Calculated properties

rev-vdW-DF2 predicts that solid Al(C5Me5)2H (molecular solid, Pbca (No. 61), 8 formula units per unit cell) has a mean Al-C bond length of 2.229 Å, a shortest intermolecular C-H contact of 2.64 Å, a shortest intermolecular H-H contact of 2.08 Å and a shortest intermolecular C-C contact of 3.53 Å.